Sr2LaSbO6 (P21/c) by HSE => formation energy -2.7 eV per atom
Li2AgSn (F-43m, no. 216) by r²SCAN => formation energy -0.4 eV per atom
glaserite-type thallium(I) molybdate (P-3m1, no. 164) by r2SCAN+rVV10 => formation energy -1.7 eV per atom
Zn2SiSe4 (I-42m) by HSE => formation energy -0.7 eV per atom
BaO3 (Aea2, no. 41) by r2SCAN+rVV10 => formation energy -1.5 eV per atom
Ca3Pb2Ga2SiO12 (I41/acd, no. 142) by HSE => formation energy -2.2 eV per atom
FeVO4·H2O (P-1, no. 2) by r2SCAN+U => formation energy -1.8 eV per atom
Y5CuPb3 (P63/mcm) by r²SCAN => formation energy -0.7 eV per atom
ZrTaSb (Pnma, no. 62) by r²SCAN => formation energy -0.5 eV per atom
Mg13Ir3 (R-3c, no. 167) by r²SCAN => formation energy -0.3 eV per atom
CuIn2Se3I (Cm, no. 8) by r²SCAN => formation energy -0.6 eV per atom
Sc2In4O9 (P-3c1, no. 165) by r2SCANh => formation energy -2.5 eV per atom